DFT results

DFT (PBE) gives Heusler Co<sub>2</sub>MnGa [Fm-3m, cubic] an atomic volume of 11.7 A^3/atom.
DFT (PBE) predicts that La4Y2O9 [C2/m] (+1.6% biaxial strain in the (001) plane) has an atomic volume of 15.9 A^3/atom.